DFT results

bare Ru(0001) versus hydroxylated rutile SnO2(110), with 4.7 terminal OH and 4.7 bridging OH per nm², initial uptake of bis(cyclopentadienyl)ruthenium with no inhibitor, precursor supplied at 10 Pa; transition-state theory on r²SCAN+rVV10 (no better than guessing on published processes) (remark: this method missed its lab check on sticking probabilities; first steps on ideal surfaces, not a film's selectivity; this approach missed its lab check on selectivity; uptake on Ru(0001) may be too high); orders of magnitude by which uptake on Ru(0001) is faster than on SnO2 at 150 °C: 21.1; orders of magnitude by which uptake on Ru(0001) is faster than on SnO2 at 250 °C: 16.9; orders of magnitude by which uptake on Ru(0001) is faster than on SnO2 at 350 °C: 14.1